Simulation summary

LaSc4Cu5 in P4/mmm, no. 123 was studied in r²SCAN, where its mean atoms-in-molecules (AIM) basin volume for La equals 23.3 Å³, its mean atoms-in-molecules (AIM) basin volume for Sc equals 11.7 Å³ and its mean atoms-in-molecules (AIM) basin volume for Cu equals 22.3 Å³.

Mn24Al5 in I-43m was studied in r²SCAN, where its mean atoms-in-molecules (AIM) basin volume for Mn equals 14.0 Å³ and its mean atoms-in-molecules (AIM) basin volume for Al equals 11.4 Å³.

Within r2SCAN+U, MgGaMoO4 in Imma, no. 74 is found to have a mean atoms-in-molecules (AIM) basin volume for Mg of 4.5 Å³, a mean atoms-in-molecules (AIM) basin volume for Ga of 8.9 Å³, a mean atoms-in-molecules (AIM) basin volume for Mo of 11.8 Å³ and a mean atoms-in-molecules (AIM) basin volume for O of 12.9 Å³.

Within r²SCAN, BaCoZnGa2 in P4/mmm is found to have a mean atoms-in-molecules (AIM) basin volume for Ba of 25.9 Å³, a mean atoms-in-molecules (AIM) basin volume for Co of 15.7 Å³, a mean atoms-in-molecules (AIM) basin volume for Zn of 19.5 Å³ and a mean atoms-in-molecules (AIM) basin volume for Ga of 21.3 Å³.

Within r²SCAN, Sc2RhAg in P4/mmm, no. 123 is found to have a mean atoms-in-molecules (AIM) basin volume for Sc of 11.0 Å³, a mean atoms-in-molecules (AIM) basin volume for Rh of 26.2 Å³ and a mean atoms-in-molecules (AIM) basin volume for Ag of 24.1 Å³.

Within r²SCAN, Mg2HfS4 in P4_122, no. 91 is found to have a mean atoms-in-molecules (AIM) basin volume for Mg of 6.1 Å³, a mean atoms-in-molecules (AIM) basin volume for Hf of 12.2 Å³ and a mean atoms-in-molecules (AIM) basin volume for S of 31.4 Å³.

BaSbS2F in P4/nmm, no. 129 was studied in r²SCAN, where its mean atoms-in-molecules (AIM) basin volume for Ba equals 23.4 Å³, its mean atoms-in-molecules (AIM) basin volume for Sb equals 23.5 Å³, its mean atoms-in-molecules (AIM) basin volume for S equals 29.6 Å³ and its mean atoms-in-molecules (AIM) basin volume for F equals 14.1 Å³.

Within r²SCAN, La3ZnAl3Ge2 in P-62m, no. 189 is found to have a mean atoms-in-molecules (AIM) basin volume for La of 23.1 Å³, a mean atoms-in-molecules (AIM) basin volume for Zn of 21.2 Å³, a mean atoms-in-molecules (AIM) basin volume for Al of 19.5 Å³ and a mean atoms-in-molecules (AIM) basin volume for Ge of 29.0 Å³.

Within r²SCAN, LaYMg4 in F-43m, no. 216 is found to have a mean atoms-in-molecules (AIM) basin volume for La of 31.3 Å³, a mean atoms-in-molecules (AIM) basin volume for Y of 24.5 Å³ and a mean atoms-in-molecules (AIM) basin volume for Mg of 26.8 Å³.

LaMg3Bi3 in P6_3/m, no. 176 was studied in r2SCAN+rVV10, where its mean atoms-in-molecules (AIM) basin volume for La equals 26.4 Å³, its mean atoms-in-molecules (AIM) basin volume for Mg equals 8.5 Å³ and its mean atoms-in-molecules (AIM) basin volume for Bi equals 59.0 Å³.

Within r2SCAN+U, CrSnMoO6 in P4_2nm, no. 102 is found to have a mean atoms-in-molecules (AIM) basin volume for Cr of 7.8 Å³, a mean atoms-in-molecules (AIM) basin volume for Sn of 9.8 Å³, a mean atoms-in-molecules (AIM) basin volume for Mo of 9.4 Å³ and a mean atoms-in-molecules (AIM) basin volume for O of 12.1 Å³.

Within r²SCAN, Na3Cr2H9 in P-3m1 is found to have a mean atoms-in-molecules (AIM) basin volume for Na of 9.3 Å³, a mean atoms-in-molecules (AIM) basin volume for Cr of 11.3 Å³ and a mean atoms-in-molecules (AIM) basin volume for H of 10.7 Å³.

Within r²SCAN, Ir4Al in I4/m, no. 87 is found to have a mean atoms-in-molecules (AIM) basin volume for Ir of 16.5 Å³ and a mean atoms-in-molecules (AIM) basin volume for Al of 4.5 Å³.

Within r2SCAN+rVV10, C5H4O3 in P2_12_12_1, no. 19 is found to have a mean atoms-in-molecules (AIM) basin volume for C of 8.3 Å³, a mean atoms-in-molecules (AIM) basin volume for H of 5.8 Å³ and a mean atoms-in-molecules (AIM) basin volume for O of 16.5 Å³.

Within r²SCAN, LaScPt2Ga in I-4m2, no. 119 is found to have a mean atoms-in-molecules (AIM) basin volume for La of 21.8 Å³, a mean atoms-in-molecules (AIM) basin volume for Sc of 11.0 Å³, a mean atoms-in-molecules (AIM) basin volume for Pt of 27.4 Å³ and a mean atoms-in-molecules (AIM) basin volume for Ga of 17.6 Å³.

Ag2AlCl6 in C2/c, no. 15 was studied in r2SCAN+rVV10, where its mean atoms-in-molecules (AIM) basin volume for Ag equals 17.4 Å³, its mean atoms-in-molecules (AIM) basin volume for Al equals 4.6 Å³ and its mean atoms-in-molecules (AIM) basin volume for Cl equals 29.2 Å³.

rocksalt GeS was studied in r²SCAN, where its mean atoms-in-molecules (AIM) basin volume for Ge equals 16.4 Å³ and its mean atoms-in-molecules (AIM) basin volume for S equals 22.9 Å³.

Within r2SCAN+U, CuNiPtO4 in Imma, no. 74 is found to have a mean atoms-in-molecules (AIM) basin volume for Cu of 11.7 Å³, a mean atoms-in-molecules (AIM) basin volume for Ni of 8.5 Å³, a mean atoms-in-molecules (AIM) basin volume for Pt of 12.2 Å³ and a mean atoms-in-molecules (AIM) basin volume for O of 11.1 Å³.

KMnNpSe3 in P2_1/m, no. 11 was studied in r2SCAN+rVV10, where its mean atoms-in-molecules (AIM) basin volume for K equals 21.7 Å³, its mean atoms-in-molecules (AIM) basin volume for Mn equals 14.1 Å³, its mean atoms-in-molecules (AIM) basin volume for Np equals 22.0 Å³ and its mean atoms-in-molecules (AIM) basin volume for Se equals 37.6 Å³.

Ti3CrIr2 in Cmmm was studied in r²SCAN, where its mean atoms-in-molecules (AIM) basin volume for Ti equals 9.3 Å³, its mean atoms-in-molecules (AIM) basin volume for Cr equals 14.6 Å³ and its mean atoms-in-molecules (AIM) basin volume for Ir equals 21.8 Å³.

Cs6PbI8 in R-3, no. 148 was studied in r2SCAN+rVV10, where its mean atoms-in-molecules (AIM) basin volume for Cs equals 40.0 Å³, its mean atoms-in-molecules (AIM) basin volume for Pb equals 27.1 Å³ and its mean atoms-in-molecules (AIM) basin volume for I equals 56.5 Å³.

Within r2SCAN+rVV10, C26H38N4O8P2 in P-1, no. 2 is found to have a mean atoms-in-molecules (AIM) basin volume for C of 10.0 Å³, a mean atoms-in-molecules (AIM) basin volume for H of 5.1 Å³, a mean atoms-in-molecules (AIM) basin volume for P of 3.5 Å³, a mean atoms-in-molecules (AIM) basin volume for O of 18.4 Å³ and a mean atoms-in-molecules (AIM) basin volume for N of 12.2 Å³.

Within r²SCAN, CsBeCrS3 in Cmcm, no. 63 is found to have a mean atoms-in-molecules (AIM) basin volume for Cs of 34.7 Å³, a mean atoms-in-molecules (AIM) basin volume for Be of 2.0 Å³, a mean atoms-in-molecules (AIM) basin volume for Cr of 9.8 Å³ and a mean atoms-in-molecules (AIM) basin volume for S of 28.2 Å³.

Y5In2Bi in I4/mcm, no. 140 was studied in r²SCAN, where its mean atoms-in-molecules (AIM) basin volume for Y equals 21.0 Å³, its mean atoms-in-molecules (AIM) basin volume for In equals 39.3 Å³ and its mean atoms-in-molecules (AIM) basin volume for Bi equals 46.9 Å³.

Pd8Ge2Si in C2/m, no. 12 was studied in r²SCAN, where its mean atoms-in-molecules (AIM) basin volume for Pd equals 16.1 Å³, its mean atoms-in-molecules (AIM) basin volume for Ge equals 12.4 Å³ and its mean atoms-in-molecules (AIM) basin volume for Si equals 10.3 Å³.

Within r²SCAN, ZrMnFe in Amm2 is found to have a mean atoms-in-molecules (AIM) basin volume for Zr of 15.3 Å³, a mean atoms-in-molecules (AIM) basin volume for Mn of 15.8 Å³ and a mean atoms-in-molecules (AIM) basin volume for Fe of 15.9 Å³.

Within r²SCAN, α-VIr in Cmmm, no. 65 is found to have a mean atoms-in-molecules (AIM) basin volume for V of 8.8 Å³ and a mean atoms-in-molecules (AIM) basin volume for Ir of 18.4 Å³.

Cs2HgZn2Cl6 in P-1, no. 2 was studied in r2SCAN+rVV10, where its mean atoms-in-molecules (AIM) basin volume for Cs equals 37.9 Å³, its mean atoms-in-molecules (AIM) basin volume for Hg equals 45.4 Å³, its mean atoms-in-molecules (AIM) basin volume for Zn equals 12.5 Å³ and its mean atoms-in-molecules (AIM) basin volume for Cl equals 32.8 Å³.

Within r²SCAN, Sc2ZrAl2 in Cmcm is found to have a mean atoms-in-molecules (AIM) basin volume for Sc of 13.2 Å³, a mean atoms-in-molecules (AIM) basin volume for Zr of 23.3 Å³ and a mean atoms-in-molecules (AIM) basin volume for Al of 25.7 Å³.

Within r²SCAN, TlZrTaO6 in P4_2nm, no. 102 is found to have a mean atoms-in-molecules (AIM) basin volume for Tl of 15.2 Å³, a mean atoms-in-molecules (AIM) basin volume for Zr of 10.2 Å³, a mean atoms-in-molecules (AIM) basin volume for Ta of 9.1 Å³ and a mean atoms-in-molecules (AIM) basin volume for O of 13.7 Å³.

Within r²SCAN, Y6CO2N2 in C2/m, no. 12 is found to have a mean atoms-in-molecules (AIM) basin volume for Y of 15.3 Å³, a mean atoms-in-molecules (AIM) basin volume for C of 19.4 Å³, a mean atoms-in-molecules (AIM) basin volume for O of 14.3 Å³ and a mean atoms-in-molecules (AIM) basin volume for N of 16.5 Å³.

Within r²SCAN, V12AlAs3 in Pmmm, no. 47 is found to have a mean atoms-in-molecules (AIM) basin volume for V of 11.8 Å³, a mean atoms-in-molecules (AIM) basin volume for Al of 13.7 Å³ and a mean atoms-in-molecules (AIM) basin volume for As of 18.6 Å³.